Simulation summary

According to r²SCAN+rVV10, the reaction Ru(tmm)(CO)3 → Ru(tmm)(CO)2* + CO (Ru(tmm)(CO)3 = tricarbonyl(trimethylenemethane)ruthenium) at a full inhibitor layer of (dimethylamino)trimethylsilane (bound by SiMe3(NMe2) + H* → SiC3H9* + C2H7N; 2.5 per nm²), less one molecule per cell, on α-cristobalite SiO2(101) with 4.9 single silanols per nm² (1.63 nm² cell) has a Bader charge of the reacting O atom at the transition state of -1.45 e, a Bader charge of the reacting Ru atom at the transition state of 0.89 e and a Bader charge of the reacting C atom at the transition state of 1.14 e.